Within r2SCAN, Ni47VGe16 [I4/mmm] is found to have a total magnetic moment per atom of 0.06 Bohr magnetons per atom.
AuBi2 [Pa-3] was studied in r²SCANh, where its total magnetic moment per atom equals 0.00 Bohr magnetons per atom.
Within r2SCAN, Ta5C4 [I4/m] is found to have a total magnetic moment per atom of 0.00 Bohr magnetons per atom.
Within r2SCAN, Al2NiTi3C [Fd-3m] is found to have a total magnetic moment per atom of 0.00 Bohr magnetons per atom.
Within r2SCAN, Ga5Ru6Nb [Cmmm] is found to have a total magnetic moment per atom of 0.00 Bohr magnetons per atom.
Within HSE06, Pr2GeP [P2_1/c] (remark: 4f moments left out) is found to have a total magnetic moment per atom of 0.00 Bohr magnetons per atom.
TaSe7F48 [R-3] was studied in HSE06+D3 (remark: the magnetic order is undecided), where its total magnetic moment per atom equals 0.02 Bohr magnetons per atom.
Within HSE06+D3, Sb8Te3S9 [P-1] is found to have a total magnetic moment per atom of 0.00 Bohr magnetons per atom.
wurtzite GaAs [P63mc] was studied in r²SCAN+rVV10, where its total magnetic moment per atom equals 0.00 Bohr magnetons per atom.
Within r²SCAN+rVV10, matlockite (lead chlorofluoride) [P4/nmm] is found to have a total magnetic moment per atom of 0.00 Bohr magnetons per atom.
Mn8CoNi9Al18 [C2/m] was studied in r2SCAN, where its total magnetic moment per atom equals 0.60 Bohr magnetons per atom.
Sc3As2Se [Immm] was studied in r²SCAN+rVV10, where its total magnetic moment per atom equals 0.00 Bohr magnetons per atom.
ZrPd24Sr7O32 [Im-3] was studied in r2SCAN, where its total magnetic moment per atom equals 0.00 Bohr magnetons per atom.
Within LDA, AlAg5Mg2 [Pbam] is found to have a total magnetic moment per atom of 0.00 Bohr magnetons per atom.
CuNb5B2 [I4/mcm] was studied in r2SCAN, where its total magnetic moment per atom equals 0.00 Bohr magnetons per atom.
HgAg2Se2 [C2/m] was studied in r²SCAN+rVV10, where its total magnetic moment per atom equals 0.00 Bohr magnetons per atom.
Within PBEsol, VTa8Tm7C16 [P-1] (remark: 4f moments left out) is found to have a total magnetic moment per atom of 0.00 Bohr magnetons per atom.
Y15SmO24 [C2] was studied in r2SCAN (remark: 4f moments left out), where its total magnetic moment per atom equals 0.00 Bohr magnetons per atom.
Sn4NiSr [Cmcm] was studied in r²SCAN+rVV10, where its total magnetic moment per atom equals 0.00 Bohr magnetons per atom.
Within r2SCAN, Ga3Mg5Li [P6_3/mcm] is found to have a total magnetic moment per atom of 0.00 Bohr magnetons per atom.
ordered ZnGeSb0.5P1.5 [C2] was studied in r²SCAN+rVV10, where its total magnetic moment per atom equals 0.00 Bohr magnetons per atom.
Na2AsS3 [P21/c] was studied in HSE06, where its total magnetic moment per atom equals 0.00 Bohr magnetons per atom.
Within r2SCAN, PdLu2O4 [Cmce] is found to have a total magnetic moment per atom of 0.00 Bohr magnetons per atom.
Mn2Nd [Ama2] was studied in r2SCAN (remark: 4f moments left out), where its total magnetic moment per atom equals 0.02 Bohr magnetons per atom.